| Crystal | Space group | System | Functional | Remark | Result |
|---|---|---|---|---|---|
| Si dangling bond backed by two Si and one O, with the dangling-bond Si swapped for B, near the HfSiO4 interface on Si(001) | - | interface 1 (HfSiO4 on the upper Si(001) face), 0.7 Å into the Si | HSE | one site in one model; this method missed its lab check | one third of the trace of the 29Si hyperfine tensor A, atom with the most spin, charge state +1 -238.5 MHz |
| C atom in an interstitial position near the boundary between nitrided SiO2 and 4H-SiC polar faces | - | 0.6 Å into the amorphous SiO2 from interface 2, the C face, (000-1), of 4H-SiC against nitrided SiO2, bonded to 1 N + 1 O + 1 Si at charge +2, bonded to 1 N + 1 O + 2 Si at charge -2 | r²SCAN | one site in one model; includes a wider rearrangement of the stack; the same calculation in HSE06 missed its lab check | effective electron correlation energy, U_eff, of the defect in charge state -1 0.63 eV |
| the reaction Ni(tmeda)* → Ni* + tmeda* on Al-terminated NiAl(100) | - | tmeda: tetramethylethylenediamine | rev-vdW-DF2 | - | stretched Ni-N bond length in the TS geometry (bond breaking) 2.91 Å; rigid-slab imaginary frequency at the first-order saddle point, given as a positive number 54 cm⁻¹; q_Bader(ads) at the TS -1.93 e; zero-point energy correction to the forward activation energy -0.06 eV |
| an extra Ca atom in phosphosilicate glass with one P to eight Si | - | Fermi level at mid-gap | r2SCAN+rVV10 on r2SCAN geometries | not checked against measurements; the glass is a bond-switching model; no lower charge was tried | energetically favoured charge state 0.00 e |
| carbon | Fd-3m | point defect Hf_{C}, charge -1, spin 1/2, about D2d symmetry, nucleus: C with 4 C at 1.54 to 1.55 Å, 4.37 Å from the atom with the most spin, mean of 8 alike | DD-PBE0 on HSE06 geometries | - | isotropic ¹³C hyperfine coupling constant 8.79 MHz; ¹³C anisotropic hyperfine parameter b (A∥ = a + 2b) 0.44 MHz; integrated spin magnetization in the atom's Voronoi volume 0.005 electrons |
| non-crystalline SiBCN with 8 atom % H (represented by Si28B24N54C8H10) | - | reaction Si-C + CH3OH → Si-OCH3 + H-C of one molecule with one Si-C bond, at one 1.77 Å bond picked for a low product, with the attacked Si bonded to 2 N and 1 C, and the leaving C to 1 B and 2 Si at angles of 110° and 117° to the bond | PBE0-D3(BJ) on r2SCAN+rVV10 geometries | the glass is a bond-switching model; this glass's gap and easiest reactions may be those of defects; the molecule splits at another bond first; the attacked bond doesn't fully break | theoretical Eg (supercell, Γ, product state) 3.90 eV |
| H-passivated AlN(000-1) | - | reaction GaH(g) + H* → GaH2* (insertion in a surface bond) at a surface N atom, fractional H surface coverage 0.75, slab supercell with 1.00 nm² surface area per side | transition-state theory on RPBE//r2SCAN+rVV10 | not checked against measurements | log10 of the number of barrier crossings per second per free site from the gas at 1 Torr, 1100 °C 1.7; log10 of the number of barrier crossings per second per free site from the gas at 1 Torr, 1350 °C 2.0; log10 of the number of barrier crossings per second per free site from the gas at 1 Torr, 1600 °C 2.3; log₁₀ of the first-order rate constant for reaction from the adsorbed state, in s⁻¹, at 1100 °C 9.0; log₁₀ of the first-order rate constant for reaction from the adsorbed state, in s⁻¹, at 1350 °C 9.7; log₁₀ of the first-order rate constant for reaction from the adsorbed state, in s⁻¹, at 1600 °C 10.2 |
| hydroxylated α-Al2O3(0001), with 15.3 bridging OH per nm² | - | band of the O-H stretch of weakly hydrogen-bonded OH bonded to two Al (mixed with the O-H stretch of hydrogen-bonded OH bonded to two Al; one mode per cell) at the reacting site after the step O-H* + SiH2Cl2 → O-SiH2Cl* + HCl, 1.4 nm² cell | GGA-PBEsol | not checked against measurements; the product may have lower forms; rough, from few k-points | in-plane IR intensity per cell (x + y) 110 km/mol |
| a-HfO2 on monolayer WS2 | - | O dangling bond (backed by two Hf) (charge -1; 1.2 Å into the amorphous HfO2 from the interface; nearest its centre are O at 0.0 Å, Hf at 2.0 Å and Hf at 2.0 Å) in a stack | PBEsol on HSE06+D3(BJ) geometries | atoms' shifts narrowly missed their lab check; one small model of the interface | defect-induced O 1s core-level binding-energy shift without final-state effects, for an individual atom 0.0 Å from the defect centre -1.66 eV; defect-induced ΔEB(Hf 4f) (initial state, one atom 2.0 Å from the defect center, lower of 2 distinct values there) -0.64 eV; initial-state Hf 4f BE shift due to the defect for the atom with the higher of 2 distinct values 2.0 Å from its center -0.50 eV; defect-induced O 1s core-level binding-energy shift without final-state effects, for an individual atom 2.6 Å from the defect centre -0.32 eV; defect-induced ΔEB(O 1s) (initial state, one atom 2.7 Å from the defect center, lower of 2 distinct values there) -0.31 eV; initial-state O 1s BE shift due to the defect for the atom with the higher of 2 distinct values 2.7 Å from its center -0.16 eV |
| N diffusion in bulk Mo | - | - | RPBE | the same calculation in r2SCAN missed its lab check | migration energy of the N interstitial 0.68 eV |
| gas-phase oxygen transfer NbCp(CO)3 + N2O → NbOCp(CO)3 + N2 | - | - | PBE0-D3(BJ)//ωB97X-D3(BJ) | the same calculation in ωB97M-V missed its lab check on activation energies; a far lower saddle may exist | enthalpy barrier at 298 K with respect to the free reactants on the singlet potential energy surface 0.5 kJ/mol |
| intermediate minimum on the potential energy surface for the gas-phase ligand exchange Rh(CH2CHCH2)3 + TiCl4 → Rh(CH2CHCH2)2Cl + Ti(CH2CHCH2)Cl3 | - | singlet spin state, old bonds retained alongside the new | PBE0-D3(BJ)//ωB97X-D3(BJ) | not checked against measurements | ΔH(298 K) relative to separated reactants -0.8 kJ/mol |
| hydroxylated monoclinic ZrO2(-111), with 4.5 bridging OH per nm² | - | surface O atom (bonded to H and Zr, and to Si of the adsorbate; 0.1 Å above the adsorbate-free surface's top heavy atom) beside intact adsorbed SiH2I2, coverage 0.75 per nm² | PBEsol ΔSCF on r2SCAN+rVV10 geometries | its lab check passed, but had no case like this; at best metastable, as a reacted form is lower; a bond of the surface opens | O 1s core-level binding energy (CLBE, from the surface's pre-adsorption vacuum level, aligned to one measured peak) 536.84 eV; XPS chemical shift of O 1s from the substrate component 2.01 eV |
| α-PbO2-phase TiO2 with 1 Er on the Ti sublattice and 1 F on the O sublattice per 8-f.u. supercell | - | stress-free, lowest-energy arrangement identified | HSE06 on r2SCAN+rVV10 geometries | the same calculation in r2SCAN+rVV10 missed its lab check; the frozen 4f shell biases this method; these methods wrongly put other TiO2 phases below rutile; the α-PbO2-type cell's phonons weren't tested | energy difference ΔE relative to the rutile structure -11.6 meV per formula unit |
| a shorted capacitor of polar (Pca21) Hf0.5Zr0.5O2 (111) between Ir(111) electrodes | - | 6 cation planes thick, ordered alloy, fcc Ir strained to fit the film, abrupt single-domain model, polarization counted from cubic fluorite, with 1 O added for each outermost cation at its top interface, polarized toward the top interface | TASK on r2SCAN+rVV10 geometries | not checked against measurements | shift in the top-electrode electron injection barrier, referenced to the stoichiometric interface 1.02 eV |
| low-density amorphous InGaZnO4 (5.24 g/cm³) | - | In atom (bonded to 6 O; 3.45 Å from the defect) at an O vacancy with one H 2.5 Å away (charge -1; as H on metal; the missing O was bonded to 2 In and 2 Zn; the metals nearest to the vacant site are In at 1.7 Å, Zn at 1.8 Å, In at 2.1 Å, Zn at 2.3 Å and Ga at 3.4 Å) | LAK on r2SCAN geometries | such values missed their lab check, which had only other elements; a learned potential made the glass; it may ionize in a larger cell; metals trap two of the electrons, and in HSE06 such forms are almost never as stable as charge +1; the sign means little, as η is near 1 | nuclear quadrupole interaction constant C_Q(¹¹⁵In) 99 MHz |